Within Boltzmann equation in r2SCAN+U, ζ-vanadium pentoxide (space group C2/m) (temperature: 300) is found to have a smallest principal value of the r2SCAN+U lattice thermal conductivity tensor at room temperature of 2.61 W/(m·K), a maximum-to-minimum directional phonon thermal conductivity ratio at room temperature from r²SCAN+U of 3.2, an average frequency-normalised phonon broadening at room temperature at the r2SCAN+U level of 2.6 % and a relative contribution of phonon coherences to the lattice thermal conductivity at room temperature (BTE, r2SCAN+U) of 10.07 %.